Simulation summary

crystal	space group	system	method	remark	result
RbMgSb	P4/nmm	(100) surface, 7.3 Å film	HSEsol+SOC	doubtful: it includes the strain energy of another functional's geometry	surface energy σ 0.47 J m⁻²
CoNi2Cu	No. 123	-	EAM (force field)	-	cell volume per atom 11.2 Å^3/atom
Mo2Ru3Co3	No. 38	-	BEEF-vdW	-	near-Fermi-level density of states (DOS, window half-width ≈ 0.4 eV) 0.940 states/eV per atom
CaPtAl4	Cmcm	-	r²SCAN	-	near-Fermi-level density of states (DOS, window half-width ≈ 0.4 eV) 0.289 states/eV per atom
Pb3SnTe4	No. 166	Sb_Te defect (next to 3 Pb and 3 Sn), 1/16 substitution	SCAN	doubtful: it includes the strain energy of another functional's geometry	substitution energy 1.00 eV
Li3OsO4 (010)	No. 12	d_slab = 4.3 Å	r²SCAN	not the ground state	E_vac − E_F 4.49 eV
rhombohedral boron nitride	-	B_i⁰ defect, 64-atom host supercell, B-rich regime	SevenNet-0 (machine-learned potential)	doubtful: it includes the strain energy of another functional's geometry	formation energy 4.54 eV
Zr2Pt3Se10	No. 12	ultrathin sheet, layer count 2	rVV10	-	electron affinity 4.94 eV
Mg2CdZnTe4	R3m	-	HSE	-	unit cell dimension a 4.526 Å; unit-cell parameter c 44.56 Å
Mg3Cd3Se4Te2	No. 156	Bi_Se defect (site 1 of 4), 1/16 substitution	r²SCAN	doubtful: the moment doesn't fit the electron count, so bands are partly filled on this k-mesh	net μ_spin per cell 0.778 Bohr magnetons; maximum local spin moment 0.237 Bohr magnetons
ThPt2B2C (100)	No. 139	d_slab = 3.8 Å	r²SCAN	-	⟨d_NN⟩ 1.876 Å; film thickness measured between the outermost atomic centers 2.183 Å; minimum nearest-neighbour distance 1.520 Å
Sc5NO5	C2/m	(100) surface, 9.4 Å film	HSE	-	near-Fermi-level density of states (DOS, window half-width ≈ 0.2 eV) 0.255 states/eV per atom
Ti2Pt2S3Se5	No. 6	V_Pt⁰ defect (site 2 of 2), 24-atom supercell, referenced to the pure elements	r2SCAN+D3(BJ)-ATM+SOC	doubtful: it includes the strain energy of another functional's geometry	formation energy 4.00 eV
Hf5MoSi4	No. 83	Hf_i⁰ defect, 30-atom supercell, referenced to the pure elements	MS1	doubtful: it includes the strain energy of another functional's geometry	formation energy 4.05 eV
Cu2PdGeSe4	I-42m	P substituting for Se, 1 in 16	BEEF-vdW	-	near-Fermi-level density of states (DOS, window half-width ≈ 0.4 eV) 0.556 states/eV per atom
Zr3TiTe8	No. 166	ultrathin sheet, 1 monolayer	r2SCAN+D3(BJ)	-	energy of cleavage 0.33 J m⁻²
Sn4S7Te	No. 6	-	HISS	-	near-Fermi-level density of states (DOS, window half-width ≈ 0.4 eV) 0.030 states/eV per atom
Ni6AuAg3In2	No. 156	-	HSE12s	-	near-Fermi-level density of states (DOS, window half-width ≈ 0.4 eV) 0.443 states/eV per atom
KNbO3	Pm	Rh substituting for Nb, 1 in 6	DFT-LDA	-	calculated largest energy gap near the Fermi level 1.332 eV; calculated energy separation between the highest filled and lowest empty states 0.000 eV
sodium tetrachlorogallate (NaGaCl4)	No. 19	K_Na defect, 1/4 substitution	AM05	-	calculated largest energy gap near the Fermi level 4.535 eV; calculated energy separation between the highest filled and lowest empty states 4.535 eV
Y4AgAl3	P4/mmm	-	GGA-PBEsol	-	near-Fermi-level density of states (DOS, window half-width ≈ 0.2 eV) 0.611 states/eV per atom; G_Hill 31.31 GPa; Hill Young's modulus E_H 81.57 GPa; single-crystal elastic constant C11 87.07 GPa; single-crystal elastic constant C12 54.69 GPa; single-crystal elastic constant C13 63.30 GPa
Co2GaGe2 (0001)	No. 164	d_slab = 4.7 Å	r²SCAN	-	surface energy σ 1.05 J m⁻²
Ca5Mg	P-6m2	neutral Mg-on-Ca antisite (site 2 of 3), 24-atom cell	r²SCAN	-	average nearest-neighbor outward relaxation at the defect site -0.173 Å; greatest distance moved by any host atom 1.096 Å
Zr4V2C3N3	No. 156	-	r2SCAN+rVV10	doubtful	near-Fermi-level density of states (DOS, window half-width ≈ 0.4 eV) 0.402 states/eV per atom; spin polarization near the Fermi level 17.58 %; maximum local spin moment 1.563 Bohr magnetons